Calculated properties

According to ωB97M-V/SMD//B3LYP-D4, the intermediate in the aqueous cleavage of the As-O bond of As(OH)2-OAs(OH)2 (a cluster model of the native oxide of a III-V compound of As) by OH⁻ (3 further explicit waters, etchant at 1 mol/L, associative path; at this point: adduct) has an As-O Wiberg bond order (bond to the leaving group) of 0.48, an IAO charge on the central As atom of 1.30 e and a leaving-oxygen IAO charge of -0.93 e.